Simulation summary

With ωB97M-V//r2SCAN+rVV10, we obtain for the reaction Hf(NMe2)4 → HfC8H24N4(H)* (in which the surface's O-H bond parts, with what it took from the surface in brackets; Hf(NMe2)4 = tetrakis(dimethylamido)hafnium) at a full inhibitor layer of 1-hexyne (bound by BuCCH + OH* → C6H9* + H2O; 5.0 per nm²) on amorphous HfO2 with 6.7 OH per nm² (1.19 nm² cell) (remark: not checked against measurements; a product has no bond to the surface, and might desorb; one patch of a glass that a learned potential made; the inhibitors move aside, over an unknown barrier) a reaction energy (from the separated reactants to the adsorbed products) of 1.47 eV.